Calculated properties

We ran HSE06 on r²SCAN geometries on a Ga atom (bonded to 4 O; 2.50 Å from the defect) at interstitial H (charge -1; as a hydroxyl; nearest metals Ga at 2.4 Å, Ga at 2.5 Å, Zn at 2.5 Å, Ga at 2.6 Å and In at 2.7 Å) in amorphous InGaZnO4 (cooled at 3 K/ps) (remark: such values missed their lab check; a learned potential made the glass; metals trap two of the electrons, and in HSE06 such forms are almost never as stable as charge +1; includes a lasting rearrangement of the glass) and found that its gallium-71 quadrupolar coupling C_Q is -8.4 MHz.
We ran r²SCAN with HSE06 band edges on Cd_La in hexagonal lanthanum sesquioxide (space group P-3m1, #164) (with the pure elements as reservoirs) (remark: not checked against measurements) and found that its defect formation energy at mid-gap is 6.26 eV and its q minimizing the formation energy E_f(q) at E_F = E_g/2 above the VBM is -1 e.
We ran HSE06 on the Ge_Si–Fe_i pair in diamond cubic elemental silicon (charge +1, spin 3/2, about Cs symmetry, nucleus: Fe with 9 Si at 2.41 to 2.79 Å and 1 Ge at 2.83 Å, part of the defect and with the most spin) (remark: transition-metal guests' couplings missed their lab check; the orbital term is left out, and may be large) and found that its ⁵⁷Fe hyperfine principal value of smallest magnitude is -10.0 MHz, its intermediate-magnitude eigenvalue of the iron-57 hyperfine A-tensor is -16.5 MHz, its largest-magnitude principal component of A(⁵⁷Fe) is -17.1 MHz and its core contribution to A_iso(⁵⁷Fe) is -30.0 MHz.
When gaseous SiMe2F2 (name: difluorodimethylsilane) is calculated with ωB97M-V//ωB97X-D3(BJ), the C 2p component of the MO emptied upon vertical ionization is 65 %, the F 2p component of the MO emptied upon vertical ionization is 13 %, the Si 3p component of the MO emptied upon vertical ionization is 9 %, the H 1s component of the MO emptied upon vertical ionization is 6 %, the fraction of the vertically ionized orbital outside the occupied free-atom shells is 4 % and the RMS radius of the vertically ionized orbital is 1.8 Å.
When one W adatom on W(110) with substitutional Zn at x = 0.25 in the first atomic layer is calculated with PBEsol (remark: not checked against measurements; the added element's arrangement is assumed), the activation energy for adatom hopping along the easiest direction is 1.854 eV.
When a substitutional vanadium dopant in diamond-cubic germanium (charge -1, 2 unpaired electrons, no free-carrier scattering, 1e20 defects/cm³) is calculated with r²SCAN + T-matrix and Boltzmann transport (remark: this method missed its lab check on dopants that give free carriers; leaves out scattering by the defect's spin or reorientation), the relative reduction in κ_ph (300 K) is 36 % and the additional thermal resistivity at 300 K is 9.2 m K/kW.
When the reaction [C4H9O3P]H* + MoOCl4 → [C4H9O3P]MoOCl3* + HCl at a full inhibitor layer of butylphosphonic acid (bound by BuPO3H2 → PC4H10O3* + ½ H2; 5.6 per nm²), less one molecule per cell, on clean TiN(100) surface (1.78 nm² cell, gas at 10 Pa) is calculated with transition-state theory on optB88-vdW//r²SCAN+rVV10 (remark: not checked against measurements; each molecule is taken to wait as the bound ion; with estimated vibrations), the base-10 logarithm of the reverse rate coefficient in s⁻¹ at 400 °C is 3.3 and the log10 γ (γ = reaction probability per collision) at 400 °C is -5.2.
We ran transition-state theory with Eckart tunneling on ωB97M-V//ωB97X-D3(BJ) on the gas-phase ligand exchange WO2Cl2 + AlH3 → WH(O)2Cl + AlH2Cl (remark: not checked against measurements; in ωB97M-V at 300 °C it's limited by collisions, so only an upper bound; overstated, as the saddle lies below the reactants) and found that its log₁₀ of the rate coefficient in cm³ molecule⁻¹ s⁻¹ at 100 °C in the high-pressure limit is -9.4, its log₁₀ of the rate coefficient in cm³ molecule⁻¹ s⁻¹ at 200 °C in the high-pressure limit is -9.3, its log₁₀ of the rate coefficient in cm³ molecule⁻¹ s⁻¹ at 300 °C in the high-pressure limit is -9.3 and its log₁₀ of the rate coefficient in cm³ molecule⁻¹ s⁻¹ at 400 °C in the high-pressure limit is -9.3.
When Y_C in 4H-carborundum (4H polytype, quasi-cubic (k) C site, charge +3, Y relaxed off the site, like an interstitial beside a vacancy, no free-carrier scattering, averaged over directions) is calculated with HSE06 (partly with r²SCAN force constants) + T-matrix and Boltzmann transport (remark: the same calculation in r2SCAN missed its lab check on dopants that give free carriers; the defect's scattering is probably a little low; from a small supercell, whose images affect the defect strongly), the κ_lat(300 K) at a defect concentration of 1×10¹⁷ cm⁻³ is 465 W/(m·K), the κ_L at 300 K with 1 × 10¹⁸ defects/cm³ is 425 W/(m·K), the lattice thermal conductivity κ_l (300 K, 1e19 defects/cm³) is 291 W/(m·K) and the lattice thermal conductivity at 300 K for a defect concentration of 1 × 10²⁰ cm⁻³ is 131 W/(m·K).
We ran scalar-relativistic r²SCAN on an isolated pair of neutral Li and Nb atoms (lowest electronic state found, spin-unrestricted) and found that its total spin squared ⟨S²⟩ at an interatomic distance of 0.35 Å is 2.00, its total spin squared ⟨S²⟩ at an interatomic distance of 0.4 Å is 2.00, its total spin squared ⟨S²⟩ at an interatomic distance of 0.45 Å is 2.00, its total spin squared ⟨S²⟩ at an interatomic distance of 0.5 Å is 2.00, its total spin squared ⟨S²⟩ at an interatomic distance of 0.6 Å is 0.00 and its total spin squared ⟨S²⟩ at an interatomic distance of 0.7 Å is 0.00.
We ran r²SCAN on r²SCAN+rVV10 geometries on an N atom (bonded to 2 C and Sn; one of 2 alike) of intact adsorbed Sn(NMe2)4 on Mo(110), with half a layer of O in threefold hollows (2×1) (coverage 0.89 per nm²) and found that its ground-state Bader charge of N is -1.30 e.
When gaseous SiCl(NH2)2 (name: diamidochlorosilicon) is calculated with ωB97M-V//ωB97X-D3(BJ), the Si 3p component of the MO emptied upon vertical ionization is 35 %, the Si 3s component of the MO emptied upon vertical ionization is 23 %, the N 2p component of the MO emptied upon vertical ionization is 18 %, the Cl 3p component of the MO emptied upon vertical ionization is 12 %, the fraction of the vertically ionized orbital outside the occupied free-atom shells is 5 % and the RMS radius of the vertically ionized orbital is 1.8 Å.
When a free pair of neutral titanium and lutetium atoms (lowest electronic state found, spin-unrestricted) is calculated with scalar-relativistic r²SCAN, the total spin squared ⟨S²⟩ at an interatomic distance of 1.3 Å is 3.77, the total spin squared ⟨S²⟩ at an interatomic distance of 1.4 Å is 3.78, the total spin squared ⟨S²⟩ at an interatomic distance of 1.5 Å is 0.77, the total spin squared ⟨S²⟩ at an interatomic distance of 1.6 Å is 0.77, the total spin squared ⟨S²⟩ at an interatomic distance of 1.8 Å is 8.79 and the total spin squared ⟨S²⟩ at an interatomic distance of 2 Å is 8.89.
We ran RPBE//rev-vdW-DF2 on the reaction Al(N(CH3)3)* → Al* + N(CH3)3* on Al-terminated θ-CuAl2(001) and found that its forward barrier E_a,fwd, referenced to the adsorbed reactant is 0.45 eV.
When W5Si3 (space group I4/mcm) (0.2 at.% excess W) is calculated with r²SCAN + transition-state theory with r²SCAN vibrations (remark: this method missed its lab check on diffusion in compounds; leaves out a mechanism that could be faster; a lower path may exist), the activation energy for net-transport (non-tracer) diffusion of W along the c axis at 300 °C is 3.69 eV, the log₁₀(D_c / cm² s⁻¹) for net W transport at 100 °C (non-tracer) is -50.4, the log₁₀(D_c / cm² s⁻¹) for net W transport at 300 °C (non-tracer) is -33.1, the log₁₀(D_c / cm² s⁻¹) for net W transport at 400 °C (non-tracer) is -28.2, the c-axis diffusion prefactor D_0 for net mass transport of W (non-tracer) is 0.2 cm²/s and the activation volume ΔV* of the net-transport diffusion coefficient of W along c (not the tracer coefficient) is 0.62 atomic volumes.
We ran rev-vdW-DF2 on the CHCHCCCH2CHC adsorbate on Ir(111) and found that its q_ads (Bader) is -0.79 e, its ΔΦ upon adsorption (1 adsorbate per 1.03 nm²) is -1.16 eV and its largest harmonic frequency of the adsorbed species is 3057 1/cm.
When an In atom (with a share of the trapped electrons; neighbours O at 2.04, 2.15, 2.19 and 2.53 Å; nearest metal Ga at 2.67 Å; 2.87 Å from the defect) at an O vacancy holding one H (charge -1; as H on metal; the missing O was bonded to 3 In and 1 Ga; nearest metals Ga at 1.7 Å, In at 2.4 Å, In at 2.6 Å, In at 2.9 Å and In at 3.4 Å) in amorphous multicomponent oxide with In, Ga and Zn cations in a mole ratio of 3:1:1 is calculated with HSE06 on r²SCAN geometries (remark: such values missed their lab check, which had only other elements; a learned potential made the glass; it may ionize in a larger cell; metals trap two of the electrons, and in HSE06 such forms are almost never as stable as charge +1; includes a lasting rearrangement of the glass), the quadrupole coupling constant C_Q of ¹¹⁵In is 280 MHz and the η_Q is 0.85.
We ran RPBE//r²SCAN+rVV10 on the etch step (*O)SiF3 + H2S(g) → *OH + SiF3(SH)(g) (H2S breaking the last Si-O back bond; once the site has reacted with 1 HF) on (0001) face of alpha-quartz SiO2 bearing 9.7 geminal silanols per square nanometer (1.44 nm² cell) (remark: r2SCAN+rVV10 missed its lab check on barriers) and found that its reaction barrier measured from the adsorbed initial state is 2.22 eV, its E(TS) − E(separated reactants) is 2.18 eV and its reverse barrier from the adsorbed products is 1.90 eV.
When Sr_Hf–V_O pair at the 180° (010) DW in polar o-phase Hf0.5Zr0.5O2 (Pca2_1) (with the tetragonal pattern reversed and the polar layers in register, which is locally Pbca, cations ordered in planes that alternate along c, charge 0, defect at (0, 0, 0) and (0.25, -0.25, -0.25) of the non-polar parent's cell, 3-fold O site, one defect per 53 Å² of wall) is calculated with r²SCAN+rVV10 (remark: the defect changes its form as the wall passes), the min. Sr bond length (most stable DW site) is 2.38 Å and the Q_B(Sr), lowest-energy site at the wall is 1.60 e.
We ran rev-vdW-DF2 on Mo(CO)6 on Si-terminated Mo3Si(110) and found that its change in zero-point energy upon adsorption is 0.02 eV, its q_ads (Bader) is -0.09 e, its ΔΦ upon adsorption (1 adsorbate per 2.03 nm²) is -0.18 eV and its largest harmonic frequency of the adsorbed species is 2093 1/cm.
When wurtzite AlN doped with 16.7% In on the cation sites ((0001) film at +1% biaxial strain, one quasi-random Al40In8N48 cell) is calculated with r²SCAN+rVV10 (remark: not checked against measurements), the a-axis lattice constant is 3.204 Å and the cell length c is 5.070 Å.
We ran optB88-vdW//rev-vdW-DF2 on the reaction acac* → CH3C(O)CHC(CH2)O* + H* on Ni(111) (acac: acetylacetonate) (remark: the same calculation in rev-vdW-DF2 missed its lab check) and found that its forward barrier E_a,fwd, referenced to the adsorbed reactant is 0.74 eV.
When a Hf atom (bonded to 4 Cl, and to O and F of the surface) of intact adsorbed HfCl4 on fluorinated monoclinic HfO2(001), with 7.6 bridging F per nm² (coverage 0.95 per nm²) is calculated with HSE06 ΔSCF on r²SCAN+rVV10 geometries (remark: not checked against measurements; one of several forms of this termination; the surface is metastable, as it has a lower form; less sure for a transition metal in a compound), the Hf 4f7/2 CLS relative to Hf coordinated to 4 Cl in an isolated HfCl4 molecule is -1.19 eV.
When V_O in amorphous In-Ga-O (In:Ga = 1:1 at. ratio) is calculated with HSE06 (relaxed in HSE06) + transition-state theory with r²SCAN prefactors (remark: a learned potential made the glass; not checked against measurements), the sample-to-sample σ of the diffusion activation energy E_a(D), charge +2, temperature range 100–400 °C is 0.26 eV.
When H3PO4-mediated aqueous Si–O bond hydrolysis in the Si(NH2)2(OH)-OSiH3 cluster model of SiO_xN_y (3 further explicit waters, etchant at 1 mol/L, associative path) is calculated with ωB97M-V/SMD//B3LYP-D4 (remark: this method missed its lab check; the change with temperature is unreliable; probably overstates the barrier, as another protonated group would leave first), the Gibbs energy of activation at 80 °C taken as the largest increase from the reactants or any preceding minimum is 52.4 kJ mol⁻¹, the log₁₀(k_TST/s⁻¹) per bond (80 °C, [etchant] = 1 M) is 5.1, the Gibbs energy of activation at 160 °C taken as the largest increase from the reactants or any preceding minimum is 54.6 kJ mol⁻¹ and the log₁₀(k_TST/s⁻¹) per bond (160 °C, [etchant] = 1 M) is 6.4.
We ran ωB97X-D3(BJ) on the gas-phase silylation Ir(EtCp)(cod) + SiH4 → Ir(SiH3)(cod) + EtCpH (EtCpH: 1-ethylcyclopentadiene, cod: 1,5-cyclooctadiene) and found that its entropy of the singlet transition state for step 2 of 2 relative to the separated reactants at 298 K and 1 bar is -156.5 J/(mol K) and its ZPE correction to the TS enthalpy relative to the isolated reactants (singlet surface, step 2 of 2) is 4.0 kJ mol⁻¹.
We ran HSE06 (relaxed in HSE06) on interstitial H in amorphous In-Ga-Zn oxide (In:Ga:Zn = 2:2:1) (mean over sites) (remark: a learned potential made the glass; not checked against measurements; leaves out levels buried in the valence band, so may be too shallow; some of its traps are shallow in r2SCAN, and may ionise in a larger cell) and found that its filled Kohn-Sham defect level relative to the conduction band minimum (charge -1, as a hydroxyl beside two trapped electrons) is -1.09 eV.
We ran HSE06 on He migration by the interstitial mechanism in wurtzite ZnO (space group P63mc) (path: the lowest for long-range travel along one line, charge 0) (remark: not checked against measurements) and found that its lowest eigenvalue of the saddle-point elastic dipole tensor relative to the orientation-averaged ground state (positive for lattice expansion) is -0.9 eV, its ΔP_2 (ΔP_1 ≤ ΔP_2 ≤ ΔP_3), principal values of the saddle-point elastic dipole minus the orientation-averaged ground-state dipole, positive = expansive is 3.1 eV and its highest principal value of the activation elastic dipole tensor (saddle point minus orientation-averaged ground state, positive for expansion) is 3.1 eV.
When the reaction MoO2Cl* → MoO2* + Cl* (further dissociation; following MoO2Cl2 → MoO2Cl* + Cl*; the grafted Mo is bonded to three Rh of the surface) on Rh(111) surface, no adsorbates or surface termination groups (0.99 nm² cell) is calculated with transition-state theory on r²SCAN+rVV10 (remark: not checked against measurements; r2SCAN+rVV10's magnetism here may be an artefact), the log10 of k in 1/s for the activated step at a temperature of 100 °C is 5.4, the log10 of k in 1/s for the activated step at a temperature of 200 °C is 7.0, the log10 of k in 1/s for the activated step at a temperature of 300 °C is 8.0 and the log10 of k in 1/s for the activated step at a temperature of 400 °C is 8.7.
When N_O in rutile tin(IV) oxide (space group P42/mnm, #136) (charge +2, spin 1/2, about C1 symmetry, nucleus: N with 1 O at 1.40 Å and 2 Sn at 2.06 to 2.25 Å, part of the defect and with the most spin) is calculated with HSE06 (remark: this charge is never the stable one), the principal component of A(¹⁴N) with the smallest absolute value is 0.73 MHz, the nitrogen-14 hyperfine interaction tensor eigenvalue with the middle absolute value is 4.34 MHz, the principal ¹⁴N hyperfine coupling constant of largest magnitude is 126 MHz and the core-polarization contribution to the ¹⁴N isotropic hyperfine coupling constant is -42.3 MHz.
When CH4 on Si-terminated TiSi(210) (b < c < a setting) is calculated with optB88-vdW//rev-vdW-DF2 (remark: the same calculation in rev-vdW-DF2 missed its lab check on binding energies), the G_ads (harmonic), 10 Pa, 200 °C is 0.70 eV, the G_ads (harmonic), 10 Pa, 300 °C is 0.89 eV and the G_ads (harmonic), 10 Pa, 400 °C is 1.07 eV.
When the removal of one surface atom as Al(g) on bare Al(100) following oxygen adsorption, 6.3 × 10¹⁴ cm⁻² O added (1.27 nm² cell) is calculated with rev-vdW-DF2//r²SCAN+rVV10 (remark: not checked against measurements; a rebuilt layer, which a real surface needn't reach; an upper bound), the lowest removal energy found among the sites, with any ligands supplied by the surface is 3.82 eV.